Simulation summary

crystal & space group & case & theory & remark & result \\
\hline
Ru$_{4}$FeAl$_{5}$ & P4/mmm & - & r²SCAN & - & near-Fermi-level density of states (DOS, window half-width ≈ 0.4 eV) 0.590 states/eV per atom; DOS spin polarization near E$_{F}$ -13.51 %; largest atomic spin magnetic moment 2.421 μB \\
(100)-oriented Be$_{2}$Zn$_{3}$SSe$_{4}$ surface & I-4m2 & 7.6 Å thick film & HSE06 & - & valence band maximum below the vacuum level 6.21 eV \\
HfZrSbAs & P-3m1 & Zn substituting for As (next to 6 Zr), 1 in 8 & TASK & - & near-Fermi-level density of states (DOS, window half-width ≈ 0.4 eV) 0.362 states/eV per atom \\
Au$_{4}$Ga$_{3}$Sn$_{3}$ & P3m1 & neutral vacant gold site ($\mathrm{Va_{Au}}$) (site 4 of 4), 40-atom supercell, referenced to the pure elements & r2SCAN+SOC & doubtful: it includes the strain energy of another functional's geometry & defect formation enthalpy ΔH$_{f}$ 0.93 eV \\
Y$_{3}$Ag$_{2}$Si$_{4}$ & C2/m & - & LDA & - & near-Fermi-level density of states (DOS, window half-width ≈ 0.2 eV) 0.342 states/eV per atom \\
La$_{3}$CoGa$_{3}$Ge$_{2}$ & P31m & neutral gallium-on-lanthanum antisite defect ($\mathrm{Ga_{La}}$), periodic cell with 27 atoms & r²SCAN & - & near-Fermi-level density of states (DOS, window half-width ≈ 0.4 eV) 0.400 states/eV per atom; DOS spin polarization near E$_{F}$ 13.52 %; total spin magnetic moment of the cell 2.151 μB; largest atomic spin magnetic moment 1.130 μB \\
Ga$_{2}$Al$_{3}$O$_{8}$ & C2/m & - & LDA & - & near-Fermi-level density of states (DOS, window half-width ≈ 0.4 eV) 0.385 states/eV per atom \\
(001)-oriented PtPd$_{4}$Cu$_{4}$ surface & I4/mmm & 7.4 Å thick film & r2SCAN+rVV10 & doubtful & near-Fermi-level density of states (DOS, window half-width ≈ 0.2 eV) 0.741 states/eV per atom \\
Co$_{2}$PdNi$_{4}$ & R-3m & - & r²SCAN & - & net magnetization 1.00 Bohr magnetons per atom \\
(11-20)-oriented MnHgSe$_{2}$ surface & R-3m & 8.4 Å thick film & PBEsol & - & γ$_{surf}$ 0.55 J/m² \\
(100)-oriented KEuPdO$_{3}$ surface & C2/m & 12.6 Å thick film & PBEsol & - & calculated E$_{g}$ 0.00 eV \\
Li$_{2}$SnO$_{3}$ (lithium metastannate) & Cmc2$_{1}$ & (100) face, 5.0 Å thick film & HSE06@PBE & - & electron affinity χ 3.38 eV \\
RbAlC$_{2}$O$_{6}$ & R-3 & germanium substitutional on aluminum ($\mathrm{Ge_{Al}}$), sublattice concentration 1/4 & PBEsol & - & substitution energy E$_{sub}$ 5.60 eV \\
YZnGa5 & P4/mmm & Sn substituting for Ga (11-fold site), 1 in 20 & optPBE-vdW & doubtful: it includes the strain energy of another functional's geometry & substitution energy E$_{sub}$ 0.37 eV \\
WMo2S3Se3 & P3m1 & Bi substituting for Se (site 2 of 3), 1 in 12 & MGGAC & - & largest atomic spin magnetic moment 0.155 μB \\
Mg$_{2}$MoPd$_{9}$ & P4/mmm & zinc substitutional on magnesium ($\mathrm{Zn_{Mg}}$), sublattice concentration 1/8 & r²SCAN & - & substitution energy E$_{sub}$ 0.56 eV \\
ordered PtS$_{0.25}$Se$_{1.75}$ & P3m1 & neutral interstitial lithium atom ($\mathrm{Li_{i}}$), 36-atom supercell, referenced to the pure elements & HSE06+D3(BJ) & doubtful: it includes the strain energy of another functional's geometry & defect formation enthalpy ΔH$_{f}$ -1.16 eV \\
Ca2Mg3Y & P4/mmm & - & AM05 & - & near-Fermi-level density of states (DOS, window half-width ≈ 0.4 eV) 0.948 states/eV per atom \\
Fe$_{2}$Pt$_{9}$Zn & P4/mmm & neutral platinum-on-zinc antisite defect ($\mathrm{Pt_{Zn}}$), periodic cell with 48 atoms & PBEsol & - & near-Fermi-level density of states (DOS, window half-width ≈ 0.4 eV) 0.955 states/eV per atom; DOS spin polarization near E$_{F}$ -21.68 %; largest atomic spin magnetic moment 3.263 μB \\
BaAs$_{3}$ & C2/m & - & HSE06 & - & formation energy -0.74 eV atom⁻¹ \\
Ca$_{2}$ScBiO$_{6}$ & P2$_{1}$/c & tin substitutional on bismuth ($\mathrm{Sn_{Bi}}$), sublattice concentration 1/4 & PET-OMat-S (machine-learned potential) & - & substitution energy E$_{sub}$ -1.14 eV \\
VNb4O12 & P1 & Ti substituting for Nb (site 2 of 4), 1 in 8 & MS-B86bl & doubtful: it includes the strain energy of another functional's geometry & substitution energy E$_{sub}$ -0.21 eV \\
HP2-silicon(IV) sulfide & - & carbon substitutional on sulfur ($\mathrm{C_{S}}$) (site 3 of 6), sublattice concentration 1/24 & MS1 & - & total spin magnetic moment of the cell 2.001 μB; largest atomic spin magnetic moment 0.814 μB \\
CuGaSi$_{2}$O$_{6}$ & R3 & - & r²SCAN & - & electron effective mass m* 0.37 m0 \\